| crystal | case | functional | remark | result |
|---|---|---|---|---|
| amorphous oxide with a metal composition of In:Ga:Zn = 1:1:4 | O atom (bonded to 4 Zn at 1.89 to 2.19 Å), pristine structure from quench run 3 | LAK on r²SCAN geometries | such values missed their lab check; a learned potential made the glass; the sign means little, as η is near 1 | nuclear quadrupole coupling constant C_Q of ¹⁷O -2.56 MHz |
| amorphous oxide with a metal composition of In:Ga:Zn = 5:1:6 | O atom (bonded to 3 In and 1 Ga at 1.86 to 2.35 Å), pristine structure from quench run 2 | r²SCAN with semicore states | such values missed their lab check; a learned potential made the glass | nuclear quadrupole coupling constant C_Q of ¹⁷O 3.22 MHz |
| InGaZnO4 quenched into the amorphous state at 3 K ps⁻¹ | O atom (bonded to 2 In and 2 Zn; 3.58 Å from the defect) at an O vacancy holding one H (charge -1; as H on metal; the missing O was bonded to 1 Ga and 2 Zn; nearest metals Ga at 1.8 Å, Zn at 2.0 Å, Zn at 2.7 Å, Ga at 3.0 Å and Ga at 3.3 Å) | DFT-r2SCAN | such values missed their lab check; a learned potential made the glass; metals trap two of the electrons, and in HSE06 such forms are almost never as stable as charge +1; includes a lasting rearrangement of the glass; the sign means little, as η is near 1 | nuclear quadrupole coupling constant C_Q of ¹⁷O 2.74 MHz; asymmetry parameter η of the electric field gradient tensor 0.97 |
| amorphous Ga2O3 | O atom (bonded to 3 Ga; 3.02 Å from the defect) at an O vacancy holding one H (charge -1; as H on metal; the missing O was bonded to 3 Ga; nearest metals Ga at 1.7 Å, Ga at 1.9 Å, Ga at 2.3 Å, Ga at 3.4 Å and Ga at 3.6 Å) | DFT-r2SCAN | such values missed their lab check; a learned potential made the glass; metals trap two of the electrons, and in HSE06 such forms are almost never as stable as charge +1 | nuclear quadrupole coupling constant C_Q of ¹⁷O 6.22 MHz; asymmetry parameter η of the electric field gradient tensor 0.18 |
| amorphous oxide with a metal composition of In:Ga:Zn = 1:4:1 | O atom (bonded to 3 Ga at 1.85 to 1.92 Å), pristine structure from quench run 1 | DFT-r2SCAN | such values missed their lab check; a learned potential made the glass | nuclear quadrupole coupling constant C_Q of ¹⁷O 5.79 MHz; asymmetry parameter η of the electric field gradient tensor 0.84 |
| amorphous In-Zn oxide (In:Zn = 1:1) | O atom (bonded to 1 In and 3 Zn at 1.98 to 2.09 Å), defect-free, quenched sample 4 | DFT-r2SCAN | such values missed their lab check; a learned potential made the glass; the sign means little, as η is near 1 | nuclear quadrupole coupling constant C_Q of ¹⁷O 3.20 MHz; asymmetry parameter η of the electric field gradient tensor 0.99 |
| amorphous oxide with a metal composition of In:Ga:Zn = 3:1:2 | O atom (bonded to 3 In; 3.73 Å from the defect) at an O vacancy holding one H (charge +1; as H on metal; the missing O was bonded to 3 In; nearest metals In at 2.0 Å, In at 2.0 Å, In at 2.2 Å, Ga at 3.5 Å and Zn at 3.7 Å) | DFT-r2SCAN | such values missed their lab check; a learned potential made the glass | nuclear quadrupole coupling constant C_Q of ¹⁷O 3.98 MHz; asymmetry parameter η of the electric field gradient tensor 0.63 |
| amorphous In2O3 | O atom (bonded to 3 In; 3.21 Å from the defect) at an O vacancy (charge +2; the missing O was bonded to 4 In; nearest metals In at 2.2 Å, In at 2.5 Å, In at 2.9 Å, In at 3.0 Å and In at 3.6 Å) | LAK on r²SCAN geometries | such values missed their lab check; a learned potential made the glass; the sign means little, as η is near 1 | nuclear quadrupole coupling constant C_Q of ¹⁷O 4.67 MHz |
| amorphous oxide with a metal composition of In:Ga:Zn = 3:1:1 | O atom (bonded to 1 In and 3 Zn; 2.69 Å from the defect) at an O vacancy holding two H (charge +2; as one H on metal and a hydroxyl; the missing O was bonded to 1 In and 3 Zn; nearest metals In at 2.0 Å, Zn at 2.1 Å, Zn at 2.3 Å, Zn at 2.8 Å and Zn at 3.1 Å) | HSE06 on r²SCAN geometries | such values missed their lab check; a learned potential made the glass | nuclear quadrupole coupling constant C_Q of ¹⁷O 1.96 MHz |
| amorphous oxide with a metal composition of In:Ga:Zn = 4:2:3 | O atom (bonded to 3 In and 1 Zn at 2.10 to 2.25 Å), pristine structure from quench run 3 | HSE06 on r²SCAN geometries | such values missed their lab check; a learned potential made the glass | nuclear quadrupole coupling constant C_Q of ¹⁷O 2.94 MHz |
| a-GaZnO (Ga:Zn = 5:1) | O atom (bonded to 3 Ga; 3.93 Å from the defect) at interstitial H (charge -1; as a hydroxyl; nearest metals Ga at 2.3 Å, Zn at 2.8 Å, Ga at 3.0 Å, Ga at 3.1 Å and Ga at 3.1 Å) | LAK on r²SCAN geometries | such values missed their lab check; a learned potential made the glass; metals trap two of the electrons, and in HSE06 such forms are almost never as stable as charge +1 | nuclear quadrupole coupling constant C_Q of ¹⁷O 5.04 MHz |
| amorphous oxide with a metal composition of In:Ga:Zn = 4:1:1 | O atom (bonded to 3 In and 1 Zn; 3.77 Å from the defect) at interstitial H (charge -1; as a hydroxyl; nearest metals In at 2.6 Å, In at 2.6 Å, Zn at 2.7 Å, In at 2.8 Å and In at 2.8 Å) | HSE06 on r²SCAN geometries | such values missed their lab check; a learned potential made the glass; metals trap two of the electrons, and in HSE06 such forms are almost never as stable as charge +1 | nuclear quadrupole coupling constant C_Q of ¹⁷O 2.86 MHz |
| amorphous Ga-Zn oxide (Ga:Zn = 1:5) | O atom (bonded to 2 Ga and 1 Zn at 1.80 to 1.97 Å), defect-free, quenched sample 1 | HSE06 on r²SCAN geometries | such values missed their lab check; a learned potential made the glass | nuclear quadrupole coupling constant C_Q of ¹⁷O 5.72 MHz |
| a-InGaO (In:Ga = 1:5) | O atom (bonded to 3 Ga at 1.85 to 1.91 Å), pristine structure from quench run 1 | DFT-r2SCAN | such values missed their lab check; a learned potential made the glass | nuclear quadrupole coupling constant C_Q of ¹⁷O 5.53 MHz; asymmetry parameter η of the electric field gradient tensor 0.50 |
| amorphous oxide with a metal composition of In:Ga:Zn = 2:1:3 | O atom (bonded to 1 In and 3 Zn; 3.76 Å from the defect) at interstitial H (charge +1; as a hydroxyl; nearest metals Zn at 2.4 Å, Zn at 2.4 Å, In at 2.7 Å, In at 2.8 Å and In at 2.8 Å) | LAK on r²SCAN geometries | such values missed their lab check; a learned potential made the glass | nuclear quadrupole coupling constant C_Q of ¹⁷O -2.03 MHz |
| amorphous oxide with a metal composition of In:Ga:Zn = 1:3:6 | O atom (bonded to 2 Ga and 1 Zn at 1.79 to 2.12 Å), pristine structure from quench run 3 | r²SCAN with semicore states | such values missed their lab check; a learned potential made the glass | nuclear quadrupole coupling constant C_Q of ¹⁷O -4.84 MHz |